Calculated properties

Zn<sub>7</sub>Ir<sub>3</sub> (space group P-1), Al-on-Zn substitution (site 4 of 4), 1 of 21 replaced / SCAN+rVV10 / density of states within about 0.4 eV of the Fermi level: 0.319 states/eV per atom